DFT results

Crystal, Space group, Case, Method, Remark, Result
Al4GaB7P12, Cm, close pair, optB86b-vdW, -, computed maximum bandgap in the neighbourhood of the Fermi energy 0.337 eV; computed E_gap (HOMO-LUMO) 0.337 eV
PbFAt, -, "Sb_Pb defect in a sheet, 1 in 8", PBEsol, doubtful, valence band maximum below the vacuum level 4.6 eV
Hf4NiSi, I422, "Au substituting for Ni, 1 in 4", HSE06, "doubtful: the average over energy may be far from the value at the Fermi level itself, and can even change the other way", density of states N(E) averaged over approximately EF ± 0.4 eV 0.774 states/eV per atom
CsSrBr3, R-3, "(10-11) surface, 13.4 Å film", r2SCAN, -, conduction band minimum below the vacuum level 1.5 eV
Cu2O3, Fdd2, "Zn_Cu defect, 1 in 12", PBEsol, -, total magnetization of the cell 1 μB; maximum site-projected spin moment 0.322 μB
HoOH, F-43m, -, PBEsol+SOC, -, maximum site-projected spin moment 3.708 μB; largest magnitude of the atomic orbital moment μL 3.271 μB
AuIn8, I4/mmm, "(101) surface, 8.2 Å film", r2SCAN, doubtful: this method may have relaxed the cell to another structure than the given one, density of states N(E) averaged over approximately EF ± 0.2 eV 0.346 states/eV per atom
InGa4P4As, R3m, -, PBEsol, -, volume 22 Å³/atom
Mg3Zn4O7, C2, "N_O defect (site 3 of 4), 1 in 14", AK13, -, total magnetization of the cell 1.001 μB; maximum site-projected spin moment 0.560 μB
LaNi2BiSb, P4/nmm, "(100) surface, 9.1 Å film", r2SCAN, -, computed bandgap energy 0.0 eV
Hg2ZnSTe2, Cm, "Sb_Te defect (site 2 of 4), 1 in 12", r2SCAN, -, substitution energy 1.0 eV
WTe2, -, "Se_Te defect in a sheet, 4.17% Se", TPSS, -, valence band maximum below the vacuum level 4.8 eV
Nb5SnGe2, Fmmm, "neutral Nb_Sn defect, 32-atom cell", PBEsol+DMFT, -, largest screened d-shell local moment in the paramagnetic phase 0.129 μB; max. d-shell μ_inst 1.741 μB
TiV3In2, Amm2, -, r2SCAN, -, average nearest-neighbor distance around Ti (CN = 4) 2.582 Å
TaPt6Ga, P4/mmm, "Mo_Ta defect, 1 in 4", r2SCAN, -, density of states N(E) averaged over approximately EF ± 0.4 eV 0.401 states/eV per atom; spin polarization near EF 18.46 %; total magnetization of the cell 1.499 μB; maximum site-projected spin moment 1.129 μB
Hf4TiW, Amm2, -, HSE06, -, volume 21 Å³/atom
In4GaAsSb4, R3m, "neutral As_i defect, 30-atom cell, from the pure elements", r2SCAN+SOC, doubtful: it includes the strain energy of another functional's geometry, E_form 2.2 eV
Y2MnGa3, P63/mmc, "(10-10) surface, 14.3 Å film", r2SCAN+rVV10, -, magnetic moment per atom 0.6 μ_B/atom
HfSn2Se6, P-31m, "2D sheet, 2 layers", mTASK, -, valence band maximum below the vacuum level 6.5 eV
Hf2PtGa2, C2/m, "Y substituting for Hf (10-fold site), 1 in 12", optB88-vdW, doubtful: it includes the strain energy of another functional's geometry, substitution energy -0.1 eV
Y3Pd2Al, P4/mmm, "(101) surface, 9.9 Å film", v2-sregTM, -, computed bandgap energy 0.0 eV
Ba2ZnAl, R3m, -, PBEsol, -, lowest q = 0 optical phonon frequency ν_opt (minus sign if imaginary) 41.89 cm^-1
Ba2TaO4, I4/mmm, "(001) surface, 6.6 Å film", r2SCAN, -, surface energy per unit area 0.4 J/m2
ScInS3, -, "neutral V_Sc defect in a sheet, 20-atom cell", HSE06, -, thickness excluding van der Waals radii 7.515 Å
ordered BaS0.2Se0.8, Immm, -, LAK, doubtful: it includes the strain energy of another functional's geometry, enthalpy of formation -2.3 eV atom⁻¹
NaAgF4, I4/mcm, "neutral O_i defect, 24-atom cell, from the pure elements", PBEsol, -, E_form 1.9 eV
ZrIn2, -, "(001) film, about 14 Å thick, with Al for the outermost In", HISS, -, density of states N(E) averaged over approximately EF ± 0.2 eV 0.285 states/eV per atom
Nb2O5, C2/m, -, HSE06, -, cell parameter a 8.469 Å; b lattice parameter 6.660 Å
Sr4FeSbO8, Cmmm, "neutral V_O defect (next to 1 Fe), 28-atom cell", r2SCAN, not the ground state, computed maximum bandgap in the neighbourhood of the Fermi energy 0.439 eV; computed E_gap (HOMO-LUMO) 0.000 eV
RuCoSi2, P21, "(001) surface, 9.2 Å film", r2SCAN, -, density of states N(E) averaged over approximately EF ± 0.2 eV 0.396 states/eV per atom; spin polarization near EF 9.06 %; maximum site-projected spin moment 0.611 μB
BaCoAuP, P4/nmm, "(100) surface, 3.8 Å film", LDA, -, density of states N(E) averaged over approximately EF ± 0.2 eV 0.432 states/eV per atom; maximum site-projected spin moment 0.001 μB
Rh2Zn4GeSi, P-6m2, "(11-20) surface, 6.1 Å film", r2SCAN, "doubtful: the cells may differ in a second way, such as a distortion that only some of them made, so their differences needn't come from the stated change", density of states N(E) averaged over approximately EF ± 0.2 eV 0.434 states/eV per atom